Simulation summary

When Rb5Gd2Sc3O10(011) surface (Cmcm) is calculated with r²SCAN+rVV10, the ionisation energy is 3.83 eV.
We ran r²SCAN+rVV10 on HfTi3O8(101) surface (C222) and found that its ionisation energy is 7.19 eV.
When NaLaTi2O6(010) surface (Pmn21) is calculated with DFT-r2SCAN, the ionisation energy is 6.77 eV.
When Cu18In9Ga8IrO36(10-10) surface (P-3m1) is calculated with DFT-r2SCAN, the ionisation energy is 4.97 eV.
We ran r²SCAN+rVV10 on BaCaGeO4(100) surface (Pnma) and found that its ionisation energy is 3.85 eV.
When BaBeO2(01-12) surface (R-3c) is calculated with DFT-r2SCAN, the ionisation energy is 3.34 eV.
When Pb2HfO6(311) surface (Pbcn) is calculated with DFT-r2SCAN, the ionisation energy is 7.28 eV.
We ran r²SCAN+rVV10 on LaCu3SeS2(011) surface (Pnma) and found that its ionisation energy is 4.80 eV.
When Ta7Nb6Te26(100) surface (Ama2) is calculated with r²SCAN+rVV10, the ionisation energy is 5.24 eV.
We ran DFT-r2SCAN on CaWN2(0001) surface (P63/mmc) and found that its ionisation energy is 3.19 eV.
When alpha-cristobalite GeO2(101) surface (P41212) is calculated with DFT-r2SCAN, the ionisation energy is 7.92 eV.
We ran DFT-r2SCAN on Al2O3(120) surface (Pna21) and found that its ionisation energy is 6.91 eV.
When the (210) surface of rock-salt PbTe (Fm-3m) is calculated with r²SCAN+rVV10, the ionisation energy is 4.79 eV. As measured, PbTe (Fm-3m) has an ionisation energy of 5 eV (photoemission threshold).
We ran r²SCAN+rVV10 on Sr2AgAsTe(11-28) surface (P63/mmc) and found that its ionisation energy is 3.84 eV.
We ran DFT-r2SCAN on GaCrO3(11-20) surface (R3c) and found that its ionisation energy is 5.64 eV.
We ran DFT-r2SCAN on Mg2ThS4(001) surface (Pnma) and found that its ionisation energy is 5.59 eV.
We ran DFT-r2SCAN on Ba2GeN2(001) surface (P42/mbc) and found that its ionisation energy is 2.20 eV.
We ran DFT-r2SCAN on a (010) slab of alamosite (PbSiO3) and found that its ionisation energy is 6.31 eV.
We ran DFT-r2SCAN on Pb2TiO4(110) surface (P42/mbc) and found that its ionisation energy is 4.61 eV.
When a (100) slab of Ge(SeO3)(TeO3) (P213) is calculated with r²SCAN+rVV10, the ionisation energy is 6.95 eV.
We ran DFT-r2SCAN on AgAu2Sc2InO6(13-2) surface (C2/m) and found that its ionisation energy is 5.30 eV.
We ran DFT-r2SCAN on CaSi4O9(100) surface (C2/m) and found that its ionisation energy is 6.12 eV.
When the (101) surface of Cs2AgYBr4Cl2 (I4/mmm) is calculated with r²SCAN+rVV10, the ionisation energy is 6.15 eV.
When the (101) surface of UO2(SO4) (P21/c) is calculated with r²SCAN+rVV10, the ionisation energy is 8.48 eV.
When CsBi2CuSe4(130) surface (Cmc21) is calculated with r²SCAN+rVV10, the ionisation energy is 4.31 eV.
When KYGeO4(010) surface (Pnma) is calculated with r²SCAN+rVV10, the ionisation energy is 5.57 eV.
We ran DFT-r2SCAN on YAgO2(10-10) surface (P63/mmc) and found that its ionisation energy is 5.30 eV.
We ran DFT-r2SCAN on Lu2Ti3O7S2(010) surface (Pbcm) and found that its ionisation energy is 6.51 eV.
We ran DFT-r2SCAN on the (11-2) surface of Ca2NiHfO6 (P21/c) (no spin) and found that its ionisation energy is 5.87 eV.
We ran DFT-r2SCAN on TiOI2(210) surface (Cmc21) and found that its ionisation energy is 6.99 eV.
When the (001) surface of Cs2ScTiO3N (P21/m) is calculated with r²SCAN+rVV10, the ionisation energy is 2.28 eV.
We ran DFT-r2SCAN on CrPa2O8(110) surface (P-1) (spin polarisation off) and found that its ionisation energy is 7.15 eV.